formula	space group	case	method	result
CaAgSb	Pnma, orthorhombic	biaxial ε_∥ = +1%, (001) plane	MVS	optical absorption threshold at 10 per micron 1.961 eV; optical reflectivity at a wavelength of 589 nm 42.10 %; n at 589 nm 4.529; extinction coefficient at 589 nm 0.848; n at 193 nm 1.378; extinction coefficient at 193 nm 1.669
HfZr5C6	P6/mmm	-	r2SCAN	mass per unit volume 7.194 g/cm^3; mean nearest-neighbour distance 2.345 angstrom; lattice parameter a 5.220 angstrom; length of lattice vector c 6.912 angstrom; average of the 5 shortest interatomic distances from the C site 2.356 angstrom
In4Al3P5As2	R3m	+3% uniaxial strain along [11-20]	HSE06	computed lowest direct band-gap energy E_dir 1.576 eV; E_strained − E_unstrained 6.783 meV/atom; uniaxial tensile stress (negative in compression) 2.979 GPa
FeCo3Ge	Cmcm	-	vdW-DF2	average DOS within approximately ±0.2 eV of the Fermi level 0.775 states/eV per atom; spin polarization near the Fermi level -38.24 %; largest atomic spin magnetic moment 2.635 μ_B